Computed values

Calculations on the (11-20) surface of CdMgSTe [P3m1] (4.3 Å film) with PBEsol yield an avg. NN distance rNN of 2.486 Å, a slab thickness d between the centres of the outermost atoms of 3.037 Å and a minimum distance between any two atoms of 2.378 Å.
In experiments on undoped SiO2 (amorphous, fused silica), the band gap is 9.0 eV (298 K). With WC, we obtain for a neutral O interstitial in α-cristobalite SiO2 [P41212] (24-atom cell) a computed largest eigenvalue gap in the neighborhood of the Fermi level of 4.353 eV and a computed gap between the highest occupied and lowest unoccupied levels of 4.353 eV.
Calculations on BiSbTe₃ [C2/m, monoclinic] with PET-MAD-S 1.6+D3(BJ) (machine-learned potential) yield a volume of 34 Å3/atom.
With PBEsol, we obtain for Ag at the Au position (next to 2 Cu and 6 Sn) in Au₂CuSn₃ [P3̄m1, trigonal] (25% Ag) an a-axis lattice constant of 4.260 Å, a unit-cell parameter c of 16.08 Å, a mean distance between the dopant and its 8 nearest neighbours of 2.793 Å and a ΔV_atom/V_atom of -0.098 %.
With PBEsol, we obtain for Mn at the Cr position in Mo₃CrN₄ [P6̄m2, hexagonal] (1 in 4) a density of electronic states g(E) within roughly 0.4 eV on either side of the Fermi level of 0.530 states/eV per atom, a spin polarization around the Fermi energy of 13.92 % and a largest single-site spin moment (m_max) of 2.154 Bohr magnetons.
With PBEsol, we obtain for Bi at the Te position in PbSnSeTe [R3m, rhombohedral] (1 in 7) an a-axis lattice constant of 4.377 Å and a mean distance between the dopant and its 6 nearest neighbours of 3.124 Å.
Calculations on LiCrPBr(112̄0) [P3m1, trigonal] (5.3 Å film) with HSEsol yield a computed energy gap of 1.2 eV.
Calculations on the (010) surface of Pb5S3Se2 [Immm] (9.2 Å film) with PW91 yield a computed direct band gap of 0.954 eV.
With r²SCAN, we obtain for neutral interstitial Zr in Zr₂RuC [P6₃/mmc, hexagonal] (32-atom cell) (remark: doubtful: the cell's symmetry or starting geometry may have kept it from a lower structure) a max. displacement of host atoms of 0.465 Å.
Calculations on a sheet of TiCrBr2Cl4 with PET-OMat-S (machine-learned potential) (remark: doubtful: the cell and its end members may not have kept one structure) yield an enthalpy of mixing from the two-dimensional end members TiCrCl₆ and TiCrBr₆ of the same structure type of 0.822 meV atom⁻¹.
Calculations on a neutral Si vacancy in SiGe [Pmma] (32-atom cell) with PBEsol yield a mean radial displacement of the defect's first coordination shell (positive outward) of -0.253 Å and a max. displacement of host atoms of 0.354 Å.
With LDA, we obtain for YSc₃In₂N₆ [C2/m, monoclinic] a volume of 12 Å3/atom.